Computed values

| Formula | Symmetry | Functional | Result |
|---|---|---|---|
| Ag1 Ni1 Si2 Zr1 | I-4m2, no. 119 | DFT (r2SCAN) | ρ 6.863 g/cm3; mean NN distance 2.461 Å; lattice constant a 3.821 Å; unit cell dimension c 10.40 Å; average nearest-neighbor distance at the 4-coordinate Ag site 2.405 Å |
| Ba3SrPd4Te4 | C2 | DFT (PBEsol) | computed band-gap energy 0.25 eV |
| In5 Ni1 | Pmma, no. 51 | MACE-MPA-0 (machine-learned potential) | B0 48 GPa |
| Al4 Ru1 Ti3 | P4/mmm, no. 123 | MACE-MPA-0 (machine-learned potential) | enthalpy of formation -0.44 eV atom⁻¹ |
| Al6 Cu1 Ir3 | P3m1, no. 156 | DFT (PBEsol) | enthalpy of formation -0.65 eV atom⁻¹ |
| Li2TiBr6 | P-31m | MACE-MPA-0+D3(BJ) (machine-learned potential) | stiffness matrix element C44 4.74 GPa; Poisson's ratio (Hill) 0.259 |
| S3 Se3 Sn1 Ti2 | P3m1, no. 156 | rev-vdW-DF2 | volume per atom 21.7 Å3/atom |
| Co2 Ir1 Si5 Ti1 | P3m1, no. 156 | RPA@r²SCAN | enthalpy of formation -0.41 eV atom⁻¹ |